formula	case	theory	calculated widest gap near the Fermi level [eV]	calculated gap between filled and empty levels [eV]	net spin moment of the cell [μB]	largest spin moment on one atom [μB]	measured
B1 CsCl	sulfur atom occupying a chlorine lattice site, sublattice concentration 1/16	HSE	3.045	1.876	1	0.508	undoped CsCl (Pm-3m): band gap = 8.1 eV